DFT results

Crystal & System & Method & Remark & Ti 2p3/2 core-electron binding energy (CEBE) from E_F on a scale anchored to one measured line [eV] \\
\hline
bare TiN(100) & surface Ti atom (bonded to 5 N, and to Cl of the adsorbate; 0.1 Å above the adsorbate-free surface's top heavy atom; one of 2 alike) beside the adsorbed product of the step MoO2Cl* → MoO2* + Cl* (earlier: MoO2Cl2 dissociates at its bond to Cl), coverage 0.86 per nm² & RPBE ΔSCF on r²SCAN+rVV10 geometries & its lab check passed, but had no case like this; its calibration, in a metal, may not carry over; the product may have lower forms & 455.29 \\